1. interstitial H in a stack of a-Al2O3 between Mo(110) electrodes, O-enriched by 6.2 per nm², 1.1 Å from the outermost atomic plane of the electrode at interface 1, 8.9×10¹³ cm⁻²: hybrid DFT (HSE06) (remark: one site in one model; not checked against measurements) defect formation energy at the electrode Fermi level, referenced to H2 molecules -0.63 eV
2. PtBr3 (R-3): rev-vdW-DF2 (remark: not checked against measurements) free energy of formation at 200 °C from solid platinum and Br2 gas at 1 bar, with harmonic phonons -0.165 eV/atom, free energy of formation at 300 °C from solid platinum and Br2 gas at 1 bar, with harmonic phonons -0.105 eV/atom, free energy of formation at 400 °C from solid platinum and Br2 gas at 1 bar, with harmonic phonons -0.046 eV/atom
3. Ca and Hf co-doped wurtzite AlN (12.5% and 12.5% of cation sites, respectively), zero stress, one Al36Ca6Hf6N48 special quasirandom structure (SQS): r2SCAN+rVV10 (remark: the same calculation in HSE06 missed its lab check) calculated bandgap (counting any defect levels) 2.11 eV
4. gaseous Nb(OMe)3, name: trimethoxoniobium: ωB97M-V without VV10//ωB97X-D3(BJ) dipole moment 0.04 D
5. rhodium silicide (Pnma), random distribution of interstitial oxygen, mean over directions with stationary atoms, 6.0 defects for every 100 sites of the host lattice: r2SCAN + Kubo-Greenwood on PBEsol geometries (remark: not checked against measurements; the host has few or slow carriers, so it may be off severalfold; many defects may have changed form on relaxing) residual (zero-temperature) resistivity 207 μΩ-cm, specific residual resistivity of the defects ρ_0/c 34 μΩ cm per % of sites
6. polar orthorhombic (Pca21) HfO2 with Nb on 6.25% of the cation sites and N on 3.12% of the anion sites, zero stress, one Hf30Nb2O62N2 special quasirandom structure (SQS): r2SCAN+rVV10 calculated density 10.305 g/cm^3, effective frequency of the polar phonons 311 cm^-1
7. one Re atom on free-standing pristine monolayer 1H-WS2: r2SCAN+rVV10 (remark: this method missed its lab check; a second code binds it more weakly; a lower state that displaces an atom of the sheet isn't counted) binding energy at the most stable site, relative to the free atom (positive = bound) 1.33 eV
8. Li and Zr co-doped wurtzite GaN (4.17% and 8.33% of cation sites, respectively), zero stress, one Ga42Zr4Li2N48 SQS supercell, best unconstrained minimum-energy path found for switching 48 f.u.: r2SCAN+rVV10 transition-state cell volume normalized per cation site 23.82 Å^3, (c/a)_TS 1.636, calculated bandgap (at the transition state) 1.90 eV
9. a free-standing (110) film of 5 cation layers cut from α-PbO2-type (Pbcn) GeO2, indexed on a 4.3 × 5.3 × 4.8 Å cell, bare: one-shot HSE06 on r2SCAN+rVV10 orbitals and geometries (remark: this method missed its lab check; the k-mesh can miss a band edge) average bulk-referenced IP of the two surfaces 9.18 eV
10. the gas-phase dissociation RhCp(C4H6) → RhCp + 1,3-C4H6, ligand: butadiene: PBE0-D3(BJ)//ωB97X-D3(BJ) (remark: not checked against measurements) bond cleavage energy at 0 K 3.28 eV
11. gaseous WOI4: PBE0-D3(BJ) bond length between the central W atom and the ligand I atom 2.666 angstrom, bond length between the central W atom and the ligand O atom 1.66 angstrom, IAO charge on the central W 1.16 e, Bader atomic charge at the W centre 2.04 e
12. bond scission of adsorbed Ir(C2H5)F5 that gives Ir(C2H4)F5* and H* on iridium (111): r2SCAN+rVV10//rev-vdW-DF2 (remark: the same calculation in rev-vdW-DF2 missed its lab check; further bonds break past the saddle) activation barrier relative to the adsorbed reactant 0.82 eV
13. SiH3 on the (111) surface of rhodium precovered with 4.0 chlorine atoms per nm², surface cell area 1.01 nm²: r2SCAN+rVV10//rev-vdW-DF2 (remark: the same calculation in rev-vdW-DF2 missed its lab check on clean surfaces; an adsorbed state may be short-lived; the slab's lower magnetic state isn't used) formation energy referenced to gas-phase SiH4 and H2 -2.31 eV
14. Ti adatom (single atom) on defect-free freestanding graphene, at its adsorption site: r2SCAN+rVV10 Bader charge on the Ti atom 0.78 e, Hirshfeld magnetic moment of Ti 2.68 Bohr magnetons, M_tot 3.34 Bohr magnetons, minimum Ti–C distance 2.37 angstrom
15. gas-phase reaction cyclo[C(CH2CH3)(SiCl3)CHCHCHCH] → EtCp + SiCl3: r2SCAN-D4//PBE0-D3(BJ) (remark: not checked against measurements) reaction enthalpy Δ_rH at T = 298 K 264.6 kJ mol⁻¹
16. CH3CH(CH3)NCCH3 adsorbed on Ni/Si-terminated NiSi(111): optB88-vdW//rev-vdW-DF2 (remark: the same calculation in rev-vdW-DF2 missed its lab check) formation energy E_f with respect to gaseous CH4, NH3 and H2 2.74 eV
17. tetragonal (P42/nmc) ZrO2 with Nd on 12.5% of the cation sites and compensating vacancies on 3.12% of the O sites, stress-free, one quasi-random Zr28Nd4O62 cell: DFT (PBEsol) (remark: not checked against measurements) mean optical dielectric constant 5.45
18. clean β2(2×4) reconstruction of GaAs(001), neutral Si atom on Ga's site, 2.55 nm² surface cell: rev-vdW-DF2//r2SCAN+rVV10 (remark: r2SCAN+rVV10 missed its lab check; the reference has a trapped carrier, so it depends on that one's depth) segregation energy from the sixth atomic layer to the second atomic layer (a fourfold site) (negative if favourable) -0.22 eV, segregation energy from the sixth atomic layer to the second atomic layer (a threefold site) (negative if favourable) -0.03 eV
19. monoclinic ZrO2 (P21/c), S on O's site, charge 0, on the O site with 3 Zr at 2.05 to 2.16 Å: DFT (r2SCAN) Bader charge on a single O atom at 3.9 Å from the defect centre -1.35 e, Bader charge on a single O atom at 4.0 Å from the defect centre -1.35 e, Bader charge on a single O atom at 4.3 Å from the defect centre -1.34 e
20. interstitial H in amorphous In-Ga-Zn-O with an In:Ga:Zn atomic ratio of 1:1:2, charge state +1, present as –OH, cation shell of O: Ga (1.95 Å), Zn (2.01 Å), In (2.35 Å), second O neighbor of H at 1.9 Å: DFT (r2SCAN) (remark: a learned potential made the glass; this method's wavenumbers just missed their lab check) harmonic O–H stretch wavenumber 3415 cm^-1, interatomic distance of the O–H bond 0.981 angstrom, Bader charge on H 0.61 e
21. diamond cubic silicon (Fd-3m), Sb–C defect pair (Sb_Si–C_i), charge 0, Cs symmetry, local vibrational mode: the 2nd highest of 3, mainly a stretch of Si-C: DFT (r2SCAN) wave number within the harmonic approximation 887 cm^-1, harmonic frequency calculated in the 64-atom host supercell with one k-point 881 cm^-1, harmonic frequency with ¹³C substituted for ¹²C at the defect C atom 861 cm^-1, harmonic vibrational frequency with silicon-30 substituted for silicon-28 at a site 1.77 Å from the defect's carbon atom 882 cm^-1
22. SiMe3Cl adsorbed on a free monolayer of WS2, non-dissociative adsorption, θ = 0.72 nm⁻²: r2SCAN+rVV10 nearest nonbonded approach of adsorbate H to surface S 2.97 angstrom
23. neutral Ni atom interacting with a neutral Nb atom in vacuum, lowest-energy state found, with respect to the isolated atoms: scalar-relativistic LDA (remark: not checked against measurements) interatomic potential at 1.2 Å 33.95 eV, interatomic potential at 1.3 Å 18.26 eV, interatomic potential at 1.4 Å 8.767 eV, interatomic potential at 1.5 Å 3.083 eV, interatomic potential at 1.6 Å -0.284 eV, interatomic potential at 1.8 Å -3.500 eV
24. In-Ga-Zn oxide (amorphous, 5:1:3 metal atomic ratio), In atom (neighbours O at 2.03, 2.07, 2.17, 2.23 and 2.25 Å; nearest metal In at 3.01 Å; 2.63 Å from the defect) at an O vacancy (charge +1; the missing O was bonded to 4 In; nearest metals In at 2.0 Å, In at 2.4 Å, In at 2.6 Å, In at 2.6 Å and Zn at 3.3 Å): DFT (r2SCAN) (remark: not checked against measurements; a learned potential made the glass; it may ionize in a larger cell; this method's Ga and In couplings were 30 to 70% too small in two measured radicals; the isotropic part lacks core polarization) isotropic ¹¹⁵In HFCC 92.0 MHz, principal value of A(¹¹⁵In) with the smallest magnitude 81.0 MHz, middle eigenvalue of the In-115 hyperfine matrix (ordered by magnitude) 85.0 MHz, principal ¹¹⁵In hyperfine coupling constant of greatest magnitude 109 MHz